DFT results

- monoclinic Ti₄Co₂Al₅ in P2/m: r²SCAN bulk modulus 125 GPa
- cubic RuPdZnAl in F-43m: r²SCAN bulk modulus 194 GPa
- hexagonal La₂Pd₃Zn₆ in P-62m: r²SCAN bulk modulus 82 GPa
- triclinic C₈H₈N₁₈O₈ in P-1: r2SCAN+rVV10 bulk modulus 20 GPa
- hexagonal TlMo₃Te₃ in P6₃/m: r2SCAN+rVV10 bulk modulus 43 GPa
- hexagonal Sc₃Cu₂Ag₃ in P-62m: r²SCAN bulk modulus 92 GPa
- tetragonal Ti₂Co₂IrPtZn₂ in P-4m2: r²SCAN bulk modulus 191 GPa
- rhombohedral Y₂RuGa₃ in R-3m: r²SCAN bulk modulus 109 GPa